With ωB97X-D3(BJ), we obtain for the reaction of Ga(C2H5)(OH)2 with H2O to form Ga(OH)3 and C2H6 in the gas phase a length of the newly formed Ga–O bond in the first product of 1.78 Å, a Ga–O Mayer bond order in the first product (new bond) of 1.16, a Hirshfeld stockholder charge on the first product's gallium atom of 0.69 e, a new H–C bond length in the second product of 1.10 Å and a H–C Mayer bond order in the second product (new bond) of 0.98.

With B3LYP-D4/C-PCM, we obtain for the transition state in the aqueous cleavage of the Ga-O bond of Ga(OH)2(H2O)-OSn(OH)3 (a cluster model of an oxide of In, Ga, Zn or Sn, such as IGZO or ITO) by acid hydrolysis with H3O⁺ (3 further explicit waters, etchant at 1 mol/L, hydrolysis; at this point: Ga-O breaks and H transfer) a Ga–O(leaving group) distance of 2.594 Å and an unsigned wavenumber of the imaginary mode of 94 cm-1.